| crystal | system | method | remark | result |
|---|---|---|---|---|
| a free-standing (-111) film of 6 cation layers cut from monoclinic (P21/c) Hf0.5Zr0.5O2 | Hf and Zr in alternate planes, bare, doped with 2 Nd for Hf and 1 O vacancy per 44 Å² cell, dopants in the outermost cation layer | one-shot HSE06 on r2SCAN+rVV10 orbitals and geometries | not checked against measurements; the k-mesh can miss a band edge; 4f levels left out | IP (surface near the dopants) 6.21 eV; ionization energy I of the face farther from the dopants 7.59 eV; electron affinity χ on the dopant side 1.38 eV; EA (far face) 2.76 eV; calculated E_g (counting any surface states) 4.8 eV |
| t-HfO₂ (100) slab in vacuum (P42/nmc, 8 cation layers) | clean (2×1) slab, indexed to a 3.6 Å × 3.6 Å × 5.2 Å cell | one-shot HSE06 on r2SCAN+rVV10 orbitals and geometries | not checked against measurements; it may have no barrier to the lower form; only metastable; the k-mesh can miss a band edge | ionization energy of the surface with the higher vacuum level 7.53 eV; ionization energy of the surface with the lower vacuum level 5.93 eV; higher-vacuum-level-side electron affinity 3.45 eV; electron affinity of the surface with the lower vacuum level 1.85 eV; calculated E_g (counting any surface states) 4.1 eV |
| C2/m β-Ga₂O₃ as a free-standing (100) film of 6 cation layers | Al-doped, 1 Al for Ga per 35 Å² cell, dopants in the topmost cation plane, bare, 2 × 1 lateral supercell, indexing cell 12.2 × 3.0 × 5.8 Å | r2SCAN+rVV10 | not checked against measurements; the k-mesh can miss a band edge | IP (surface near the dopants) 7.30 eV; ionization energy I of the face farther from the dopants 7.35 eV; electron affinity χ on the dopant side 4.34 eV; EA (far face) 4.39 eV; calculated E_g (counting any surface states) 3.0 eV |
| t-ZrO₂ (001) slab in vacuum (P42/nmc, 2 cation layers) | hkl in the 3.6 × 3.6 × 5.2 Å cell setting, 2 H₂O/26 Å² adsorbed on each face | one-shot HSE06 on r2SCAN+rVV10 orbitals and geometries | this method missed its lab check; it may have no barrier to the lower form; sensitive to the arrangement of H; only metastable; the k-mesh can miss a band edge | ionization energy (IE) from the bulk VBM to the higher of the two faces' vacuum levels 6.85 eV; ionization energy from the bulk VBM at the surface with the lower vacuum level 6.23 eV |
| free-standing (001) slab of monoclinic (P21/c) HfO₂ with 6 cation layers | (2×1) surface supercell, unpassivated, 1 La_Hf + 1 F_O per 53 Å², dopants in the subsurface (second) cation layer | one-shot HSE06 on r2SCAN+rVV10 orbitals and geometries | not checked against measurements; includes a lasting rearrangement of the host; the k-mesh can miss a band edge | IP (surface near the dopants) 8.25 eV; ionization energy I of the face farther from the dopants 8.02 eV; electron affinity χ on the dopant side 3.02 eV; EA (far face) 2.78 eV; calculated E_g (counting any surface states) 5.2 eV |
| a free-standing (101) film of 6 cation layers cut from tetragonal (P42/nmc) ZrO2 | indexed on a 3.6 × 3.6 × 5.2 Å cell, bare, doped with 1 Hf for Zr per 45 Å² cell, dopants in the outermost cation layer | r2SCAN+rVV10 | not checked against measurements; the k-mesh can miss a band edge | IP (surface near the dopants) 7.12 eV; ionization energy I of the face farther from the dopants 7.07 eV; electron affinity χ on the dopant side 2.97 eV; EA (far face) 2.93 eV; calculated E_g (counting any surface states) 4.2 eV |
| free-standing (001) slab of monoclinic (P21/c) Hf₀.₅Zr₀.₅O₂ with 6 cation layers | Hf and Zr in alternate planes, 2×1 cell, bare, doped with 1 La for Hf and 1 interstitial H per 53 Å² cell, dopants in the outermost cation layer at the face with the lower vacuum level before doping | r2SCAN+rVV10 | not checked against measurements; the k-mesh can miss a band edge | ionisation energy at the face with the higher vacuum level before doping 8.10 eV; IE on the side of the slab with the lower vacuum level before doping 7.08 eV; χ at the face whose vacuum level was higher before doping 3.76 eV; EA, face with the lower undoped vacuum level 2.74 eV; calculated E_g (counting any surface states) 4.3 eV |
| free-standing (111) slab of monoclinic (P21/c) HfO₂ with 6 cation layers | 2 Hf of the outermost cation layer replaced by Al, with 1 O vacancy, per 49 Å² cell, no adsorbates | r2SCAN+rVV10 | not checked against measurements; the k-mesh can miss a band edge | IP (surface near the dopants) 7.31 eV; ionization energy I of the face farther from the dopants 7.06 eV; electron affinity χ on the dopant side 2.92 eV; EA (far face) 2.67 eV; calculated E_g (counting any surface states) 4.4 eV |
| a free-standing (111) film of 6 cation layers cut from polar orthorhombic (Pca21) ZrO2 | polar axis c, with 1 × (OH⁻ added on the positive face and H⁺ added on the negative face), doped with 1 Ti for Zr per 46 Å² cell, dopants in the outermost cation layer at the polarization's negative face | one-shot HSE06 on r2SCAN+rVV10 orbitals and geometries | not checked against measurements; sensitive to the arrangement of H; the k-mesh can miss a band edge | ionization potential E_vac − E_VBM at the positively polarized surface 7.29 eV; E_vac − E_VBM at the negative polar surface 6.97 eV; electron affinity χ of the positively poled surface 2.40 eV; electron affinity of the negative polar surface 2.07 eV; calculated E_g (counting any surface states) 4.9 eV |
| free-standing wz-AlN(0001) (bulk space group P6_3mc, thickness of 6 cation layers) | 2×2 cell, with 1 × (F⁻ added on the positive face and H⁺ added on the negative face) per 33 Å² cell, faces named by its polarization as cut | HSE06 on r2SCAN+rVV10 geometries | not checked against measurements; the film left that phase as it relaxed, and what it became depends on the search; sensitive to the arrangement of H; the k-mesh can miss a band edge | ionization potential E_vac − E_VBM at the positively polarized surface 8.31 eV; E_vac − E_VBM at the negative polar surface 4.39 eV; electron affinity χ of the positively poled surface 5.10 eV; electron affinity of the negative polar surface 1.18 eV; calculated E_g (counting any surface states) 3.2 eV |
| P-3m1 hexagonal La₂O₃ (0001) film, free-standing, 4 cation layers | 1 O removed per face with 2 F added for each, per 53 Å² cell, 2×2 periodicity, orientation indexed to a = 3.9 Å, b = 3.9 Å, c = 6.1 Å | r2SCAN+rVV10 | the same calculation in HSE06 missed its lab check; it may have no barrier to the lower form; only metastable; the k-mesh can miss a band edge | ionization energy (IE) from the bulk VBM to the higher of the two faces' vacuum levels 5.75 eV; ionization energy from the bulk VBM at the surface with the lower vacuum level 5.68 eV |
| free-standing Hf₀.₅Zr₀.₅O₂ slab (parent phase: polar orthorhombic Pca21, orientation: (001), cation layers: 6) | c as polar axis, alternating Hf and Zr planes, 1×2 cell, positive face terminated by 2 OH⁻ and negative face by 2 H⁺, 1 Ba for Hf with 1 O vacancy per cell of 53 Å², dopants in the outermost cation layer on the negative side | r2SCAN+rVV10 | not checked against measurements; sensitive to the arrangement of H; the k-mesh can miss a band edge | ionization potential E_vac − E_VBM at the positively polarized surface 6.78 eV; E_vac − E_VBM at the negative polar surface 6.35 eV; electron affinity χ of the positively poled surface 2.65 eV; electron affinity of the negative polar surface 2.22 eV; calculated E_g (counting any surface states) 4.1 eV |
| free-standing HfO₂ slab (parent phase: polar orthorhombic Pca21, orientation: (100), cation layers: 6) | c-axis polarization, clean 1×2 cell, 1 substitutional Ca on Hf and 1 O vacancy per 51 Å² cell, dopants at mid-thickness | one-shot HSE06 on r2SCAN+rVV10 orbitals and geometries | not checked against measurements; the doped film is only metastable; the k-mesh can miss a band edge | ionization energy of the surface with the higher vacuum level 8.45 eV; ionization energy of the surface with the lower vacuum level 7.92 eV; higher-vacuum-level-side electron affinity 3.39 eV; electron affinity of the surface with the lower vacuum level 2.86 eV; calculated E_g (counting any surface states) 5.1 eV |